| formula | space group | system | functional | remark | result |
|---|---|---|---|---|---|
| bilayer of GaSe-type Ga2SSe (S-Ga-Ga-Se from the bottom) on H-MoTe2 in AbA BaaB stacking | - | bottom-up stacking notation, uppercase anions, strained into a commensurate 1×1 cell | r2SCAN+rVV10 | not checked against measurements | valence band maximum relative to the vacuum above (at K) -4.926 eV; share of the valence band maximum on layer 1 from the bottom 100 %; share of the valence band maximum on layer 2 from the bottom 0.00 %; conduction band minimum relative to the vacuum above (at K) -3.881 eV; share of the conduction band minimum on layer 1 from the bottom 100 %; share of the conduction band minimum on layer 2 from the bottom 0.00 % |
| hydroxylated monoclinic ZrO2(001) with 7.5 bridging OH per nm² | - | etch step HF(g) → F (on 1 Zr) + H (on 1 O) (HF splitting its H-F bond, starting over Zr and O), periodic slab with a lateral area of 1.07 nm² | r2SCAN+rVV10 | charges from the smooth valence density | total Bader charge of the atoms that came from the gas (with the products adsorbed) -0.10 e |
| non-crystalline HfO2 carrying 6.7 OH per nm² of surface | - | Si atom (bonded to 3 Cl and Si, and to 2 O of the surface) of intact adsorbed Si2Cl6, 0.84 nm⁻² coverage | r2SCAN ΔSCF on r2SCAN+rVV10 geometries | not checked against measurements; one small patch, and a learned potential made the glass; at best metastable, as a reacted form is lower | core-level Si 2p3/2 binding-energy shift (relative to Si bonded to 3 Cl and Si in gaseous Si2Cl6) -2.23 eV; initial-state part of the Si 2p3/2 shift (relative to Si bonded to 3 Cl and Si in gaseous Si2Cl6) -1.12 eV; final-state (screening) part of the Si 2p3/2 shift (relative to Si bonded to 3 Cl and Si in gaseous Si2Cl6) -1.11 eV |
| bare TiN (100) substrate | - | surface Ti atom (bonded to H and 5 N; 0.1 Å above the adsorbate-free surface's top heavy atom) beside the adsorbed product of the step H2S → SH* + H* (H2S dissociates at a bond to H), 0.86 nm⁻² coverage | r2SCAN ΔSCF on r2SCAN+rVV10 geometries | its lab check passed, but had no case like this; the product may have lower forms | core-level Ti 2p3/2 binding-energy shift (relative to the substrate's own line) 0.29 eV; initial-state part of the Ti 2p3/2 shift (relative to the substrate's own line) 0.19 eV; final-state (screening) part of the Ti 2p3/2 shift (relative to the substrate's own line) 0.10 eV |
| wurtzite gallium(III) nitride | - | Al substituting for Ga adjacent to a vacant N site, net magnetization 1 μB (q = +2), 0 μB (q = +1) | DFT (r2SCAN) | one charge is never the lowest (negative U); the pair isn't bound at some charges; one charge would lose its carrier to a band; such barriers missed their lab check, and real ones can be far lower | classical capture barrier from the configuration-coordinate curves (electron capture at charge +2) 0.70 eV; classical capture barrier from the configuration-coordinate curves (hole capture at charge +1) 0.24 eV |
| amorphous GeS2 | - | reaction Ge-S + H2 → Ge-H + H-S of one molecule with one Ge-S bond, at one 2.26 Å bond picked as typical, with the attacked Ge bonded to 4 S, and the leaving S to 2 Ge at an angle of 83° to the bond, in the product | r2SCAN+rVV10 | a learned potential made the glass | Bader charge of the attacked Ge 1.35 e; Bader charge of the leaving S -0.33 e; Bader charge of the molecule's attacking H -0.28 e; Bader charge of the transferred H 0.00 e |
| anatase titania | - | Y substituting for Ti adjacent to H in an interstitial position, charge +1, spin 1/2, about Cs symmetry, nucleus: Ti with 6 O at 1.83 to 2.13 Å, 2.13 Å from the atom with the most spin | hybrid DFT (HSE06) | a lower, rearranged state exists | principal ⁴⁷Ti hyperfine value (smallest in size) 2.48 MHz; principal ⁴⁷Ti hyperfine value (middle in size) 2.82 MHz; principal ⁴⁷Ti hyperfine value (largest in size) 3.00 MHz; core-polarization part of the isotropic ⁴⁷Ti hyperfine coupling -0.93 MHz |
| Rh(MeCp)(chd) adsorbed on Rh(211) precovered with 7.9 O per nm² | - | 1.78 nm² cell, chd: 1,3-cyclohexadiene | RPBE//rev-vdW-DF2 | the same calculation in rev-vdW-DF2 missed its lab check on clean surfaces; the layer rearranges into a higher form than its reference, and a lower one may exist; an adsorbate's ring lies on the surface, and has nearly left its metal; it binds differently on the clean surface | change in adsorption energy from the clean surface (positive if weaker) 1.99 eV |
| 1T-hafnium disulphide | - | Ag substituting for Hf | hybrid DFT (HSE06) | a lower state may be missing | zero phonon line (electron capture at charge -1) 0.96 eV; relaxation energy (electron capture at charge -1) 0.50 eV; mean phonon energy (electron capture at charge -1) 29 meV; lower bound on the Huang Rhys factor (electron capture at charge -1) 17.4; classical barrier to nonradiative capture (electron capture at charge -1) 0.10 eV; emission peak if radiative (electron capture at charge -1) 0.46 eV |
| isolated BCl2(NC4H8)⁺ dissociating to BCl2 and NC4H8⁺ in a rearranged form | - | ligand: pyrrolidino | ωB97M-V//ωB97X-D3(BJ) | not checked against measurements | dissociation energy at 0 K 1.84 eV |
| the aqueous cleavage of the Ge-Ge bond of GeH2(GeH3)-GeH3 (a cluster model of germanium) by HF2⁻ | - | 4 further explicit waters, etchant at 1 mol/L, direct path with no adduct | r2SCAN-D4/SMD//B3LYP-D4 | this method missed its lab check; the vibrations don't confirm a saddle | Gibbs energy of the second transition state relative to the separated reactants (H transfer, 25 °C) 143.4 kJ/mol |
| ordered In0.125Al0.875N | Cm | Pb substituting for Al, alloy with ordered site occupancy, 2a crystallographic site with 4 adjacent nitrogen atoms, 1.91 Å away on average | r2SCAN with HSE06 band edges | this method missed its lab check | highest stable charge 1 e; lowest stable charge -1 e |
| CH3O adsorbed on Mo(110) precovered with 1.1 PhMe per nm² | - | simulation cell of 1.75 nm² in the surface plane | rev-vdW-DF2 | this method missed its lab check on clean surfaces; the clean surface's cell may differ in width | change in adsorption energy from the clean surface (positive if weaker) 0.06 eV |
| bare AlN (10-10) substrate | - | surface Al atom (bonded to 3 N, and to N of the adsorbate; level with the adsorbate-free surface's top heavy atom) beside intact adsorbed SiH3(NiPr2), 1.08 nm⁻² coverage | r2SCAN ΔSCF on r2SCAN+rVV10 geometries | its lab check passed, but had no case like this; at best metastable, as a reacted form is lower | core-level Al 2p3/2 binding-energy shift (relative to the substrate's own line) 0.54 eV; initial-state part of the Al 2p3/2 shift (relative to the substrate's own line) 0.51 eV; final-state (screening) part of the Al 2p3/2 shift (relative to the substrate's own line) 0.03 eV |
| a-InGaO (In:Ga = 1:5) | - | Ga atom (bonded to 4 O; 3.62 Å from the defect) at interstitial H (charge -1; as a hydroxyl; nearest metals Ga at 2.5 Å, Ga at 2.6 Å, Ga at 2.8 Å, Ga at 3.0 Å and Ga at 3.2 Å) | HSE06 on r2SCAN geometries | such values missed their lab check; a learned potential made the glass; metals trap two of the electrons, and in HSE06 such forms are almost never as stable as charge +1; includes a lasting rearrangement of the glass | quadrupole coupling C_Q of ⁷¹Ga -20.3 MHz |
| rutile germanium oxide | - | Al substituting for Ge, net magnetization 1 μB (q = 0), 0 μB (q = -1) | DD-r2SCAN + one-dimensional multiphonon theory with HSE06 coupling | the carrier changes its orbital on the way; from an extrapolated curve; near or past the s-wave limit, so it only shows fast capture; such values missed their lab check badly, and real capture can be far faster | direct multiphonon capture cross-section at 300 K (hole capture at charge -1) 1.2e-12 cm² |
| the reaction SiH3Cl* → SiH2Cl* + H* on Si-terminated IrSi(011) (axes b < a < c) precovered with 10.2 F per nm² | - | 1.57 nm² cell | rev-vdW-DF2 | the layer has a lower arrangement that the search missed; the saddle has no imaginary mode on a rigid slab; the surface itself rearranges; counts from the reactant's rearranged layer; the top may be too high, as its layer is in a higher form than the reactant's; the search may have missed a lower arrangement of the layer; may include a further rebuilding of the surface; DFT didn't follow the whole path | Si-H distance in the transition state (breaking bond) 1.61 Å; net Bader charge on the adsorbate in the transition state 0.26 e; zero-point correction to the forward barrier 0.00 eV |
| amorphous InGaZnO4 | - | Ga atom (bonded to 4 O; 2.84 Å from the defect) at interstitial H (charge +1; as a hydroxyl; nearest metals In at 2.5 Å, Zn at 2.5 Å, Zn at 2.5 Å, Ga at 2.8 Å and Zn at 3.1 Å) | LAK on r2SCAN geometries | such values missed their lab check; a learned potential made the glass | quadrupole coupling C_Q of ⁷¹Ga 15.1 MHz |
| gas-phase reaction Ru(cyclo[CHCHCHCHN])(EtCp) + C6H5OH → Ru(OC6H5)(cyclo[CHCHCHCHN]) + EtCpH | - | second reactant: a molecular model of a phenolic hydroxyl; surface modeled: an oxidised carbon mask, or a resist; EtCpH: 1-ethylcyclopentadiene | ωB97M-V//ωB97X-D3(BJ) | - | Eckart tunneling factor at the highest transition state (100 °C) 1; Eckart tunneling factor at the highest transition state (200 °C) 1; Eckart tunneling factor at the highest transition state (300 °C) 1; Eckart tunneling factor at the highest transition state (400 °C) 1 |
| reaction Al(CH3CH(CH2)CH3)2(dmap)* → Al(CH3CH(CH2)CH3)(dmap)* + CH3CH(CH2)CH3* on Al-terminated NiAl(100) | - | dmap: 1-dimethylamino-2-propoxide | RPBE//rev-vdW-DF2 | this method puts whole depositions too far uphill | reaction energy (each species adsorbed separately) -0.99 eV |
| scandium trialuminide (Al3Sc) | Pm-3m | freestanding 2.53-nm-diameter nanowire oriented along the [100] direction, 120-atom Al90Sc30 repeat unit | PBEsol on rescaled r2SCAN geometries | this method missed its lab check on elements' work functions | work function 3.88 eV |
| (110) facet of CoSi2, Co/Si-terminated, with adsorbed CH3O | - | simulation cell of 1.21 nm² in the surface plane | RPBE//rev-vdW-DF2 | not checked against measurements; the surface itself rearranges; at best metastable in rev-vdW-DF2; lies above a mixture of thinner and denser layers in rev-vdW-DF2 | mean formation energy per adsorbate (11.5 per nm², against CH4(g), H2O(g) and H2(g)) 1.79 eV |
| zircon (ZrSiO4) | - | Ta in an interstitial position, using elemental reference phases for the atomic chemical potentials | rev-vdW-DF2 with HSE06 band edges | a lower state may be missing; an unsure finite-size correction; not checked against measurements | formation energy with Fermi level in mid gap 4.38 eV; most stable charge with Fermi level in mid gap 3 e |
| Si in place of C close to the boundary between the SiO2 film and the 4H-SiC(1-100) substrate | - | in 4H-SiC, 1.0 Å from interface 2, site coordinated by 4 Si | hybrid DFT (HSE06) | one site in one model | net spin moment (charge state 0) 0.00 μB; length of the Si atom's shortest bond, to Si (charge state 0) 2.168 Å; intrinsic atomic orbital (IAO) charge of the Si atom (charge state 0) -0.36 e |
| gold (Au) | Fm-3m | Hf_Au at the 1/2⟨110⟩ edge dislocation, slip vector 1/2⟨110⟩ on (111), line sense along ⟨112⟩, one defect per 10.0 Å of dislocation length | RPBE on PBEsol geometries | the same calculation in r2SCAN missed its lab check in other metals | binding energy to the dislocation (positive if they attract) 0.06 eV |
| clean Ge(111)-2×2 with adatoms | - | reaction GeCl4(g) → GeCl3* + Cl* (dissociative adsorption; GeCl3 goes to the Ge rest atom and Cl to the Ge adatom) at an adatom and the nearest rest atom (bare Ge and bare Ge), 1.66 nm² cell | r2SCAN+rVV10 | not checked against measurements | adsorption energy before reaction (negative if bound) -0.52 eV; reaction energy (from the separated reactants to the product) -1.98 eV |
| α-cristobalite SiO2(101) with 4.9 single silanols per nm² | - | band of the Si-O stretch of OH bonded to Si (2 modes per cell) at the reacting site after the step O-HfI3* + NH3 → O-HfI2(NH2)* + HI (earlier: HfI4 binds at O-H and loses I as HI), 1.6 nm² cell | rev-vdW-DF2 | the product may have lower forms | mean length of the stretching bonds 1.625 Å |
| gaseous IrF(CO)3 | - | name: tricarbonylfluoroiridium | binary-encounter-Bethe (BEB) theory on G0W0 levels//ωB97X-D3(BJ) | not checked against measurements | total electron-impact ionization cross section at 10 eV 0.146 Å²; total electron-impact ionization cross section at 12 eV 0.815 Å²; total electron-impact ionization cross section at 15 eV 2.08 Å²; total electron-impact ionization cross section at 20 eV 4.77 Å²; total electron-impact ionization cross section at 30 eV 9.68 Å²; total electron-impact ionization cross section at 50 eV 14.3 Å² |
| amorphous InGaZnO_x (In/Ga/Zn molar ratio 3/2/1) | - | Ga atom (bonded to 4 O; 3.56 Å from the defect) at an O vacancy holding two H (charge 0; as two H on metals; the missing O was bonded to 2 In and 2 Ga; nearest metals Ga at 1.6 Å, Ga at 1.9 Å, In at 2.9 Å, In at 3.4 Å and In at 3.5 Å) | DFT (r2SCAN) | not checked against measurements; a learned potential made the glass; includes a lasting rearrangement of the glass; with the core hole its sign may differ | initial-state Ga 1s binding-energy shift (relative to its element's mean in the defect-free film) 0.47 eV; initial-state Ga 1s binding-energy shift (relative to the same atom without the defect) 0.25 eV |
| Ni2Al3 | P-3m1 | Cl trapped at a vacancy of Ni | r2SCAN+rVV10 on rescaled r2SCAN geometries | not checked against measurements; the lowest interstitial has a host atom off its site, which may take a high barrier to reach; in the undisturbed crystal it would dissolve less, bind to vacancies much more strongly and perhaps move faster | log10 of the vacancies per host atom needed to trap half of the Cl (100 °C) -19.7; log10 of the vacancies per host atom needed to trap half of the Cl (400 °C) -10.7; log10 of the vacancies per host atom needed to trap half of the Cl (800 °C) -6.6 |
| van der Waals bilayer of monolayer GaSe-type InS on polar monolayer α-In2Se3-type In2S3 | - | polar layer's dipole facing GaSe-type InS, which lies on its fourfold side, 1×1 on 1×1 cells, polar layer strained | optB86b-vdW | not checked against measurements; this method probably binds layers somewhat too strongly | interlayer binding energy 19.08 meV/Å² |
| zinc blende boron phosphide | F-43m | Ta in an interstitial position, charge state +1, free-carrier scattering neglected, defect concentration 1 × 10²⁰ cm⁻³ | r2SCAN + T-matrix and Boltzmann transport | this method missed its lab check on dopants that give free carriers | lattice thermal conductivity at 300 K (with only the defect's force-constant change, as if it had no mass) 119 W/(m K) |